Computed values

| Formula | Space group | System | Functional | Remark | Result |
|---|---|---|---|---|---|
| ordered AgIn0.5Ga0.5 | P4/mmm | - | HSE06 | - | volume 19.2 Å³ per atom |
| ordered Ta0.5Nb0.5N | Cmc2_1 | - | PET-OMAD-S (machine-learned potential) | without LO-TO splitting | highest zone-center phonon 565 cm⁻¹ |
| ordered CaAs0.25P2.75 | P1 | +2% biaxial strain in the (100) plane | r²SCAN | - | lowest optical phonon at the zone centre (negative if imaginary) 53.48 cm⁻¹; mean electronic relative permittivity 9.092; long-wavelength refractive index (mean over directions) 3.015 |
| TlSe-type KInS2 | I4/mcm | - | AM05 | - | hole mass (harmonic mean over directions) 1.026 m_e |
| TiSnPtSe6 | P312 | - | LDA | doubtful: it relaxed to a cell whose proportions differ from the given one's by over 8% | formation energy -0.54 eV per atom |
| Ni8La2SiGe | Immm | - | r²SCAN+rVV10 | - | volume 14.2 Å³ per atom |
| Hf2Si | I4/mcm | +1.2% biaxial strain in the (001) plane | BEEF-vdW | - | volume 19.0 Å³ per atom |
| Pd4Te7Se | P3m1 | - | mBEEF | - | formation energy -0.41 eV per atom |
| WNi6Zn | P4/mmm | +2% biaxial strain in the (001) plane, other dimensions held | PBEsol | - | density of states within about 0.2 eV of the Fermi level 0.305 states/eV per atom; energy relative to the unstrained cell 13.60 meV/atom; mean in-plane stress, positive in tension 9.242 GPa |
| AlIn2ScN4 | Amm2 | at 8 GPa | r²SCAN | - | longest distance from Sc to its first shell of neighbours 2.078 Å; change in volume -4.612 % |
| Mn2FeCoAl8 | I4/mmm | - | MACE-MPA-0 (machine-learned potential) | - | bulk modulus 144 GPa |
| Ga2Au2ScY | C2/m | - | PBEsol | - | density of states within about 0.4 eV of the Fermi level 0.513 states/eV per atom |
| Sc6Zn2O | Fm-3m | - | PBEsol | - | volume 18.1 Å³ per atom |
| NbTiHf2N | P4/mmm | - | rev-vdW-DF2 | - | density of states within about 0.2 eV of the Fermi level 0.659 states/eV per atom |
| Cd7SeTe6 | R3m | - | PET-OMAD-S (machine-learned potential) | - | elastic constant C44 11.78 GPa; Poisson's ratio (Hill average) 0.350; longitudinal speed of sound in a polycrystal 3.189 km/s; transverse speed of sound in a polycrystal 1.532 km/s; elastic Debye temperature 159.3 K |
| ZnMg2O3 | Immm | - | LDA | - | volume 10.1 Å³ per atom |
| Ga4SiGeTe2 | I-4 | - | r²SCAN | - | density 5.038 g/cm³; mean distance to the nearest neighbour 2.492 Å; lattice constant a 5.934 Å; lattice constant c 11.88 Å; mean distance from Si to its 4 nearest neighbours 2.403 Å; mean distance from Ge to its 4 nearest neighbours 2.435 Å |
| GeSi2 | Imma | +0.5% uniaxial strain along [010] | PBEsol | without LO-TO splitting | highest zone-center phonon 492 cm⁻¹ |
| AlB3P2Sb2 | Cmm2 | at 6 GPa | r²SCAN | - | lowest optical phonon at the zone centre (negative if imaginary) 106.2 cm⁻¹ |
| KSnS3 | P-1 | -3% biaxial strain in the (001) plane | RS-DDH | - | calculated smallest direct gap 3.064 eV |
| In3Sc4N7 | R-3m | - | vdW-DF2 | - | hole mass (harmonic mean over directions) 0.442 m_e |
| LuSbO4 | I41/a | - | optB86b-vdW | - | calculated smallest direct gap 2.134 eV |
| β′-MoO3 | P2_1/c | - | PET-OMAD-S (machine-learned potential) | - | lowest optical phonon at the zone centre (negative if imaginary) -28.72 cm⁻¹ |
| Al3PAs2 | P3m1 | - | PET-OMAD-S (machine-learned potential) | - | bulk modulus 72 GPa |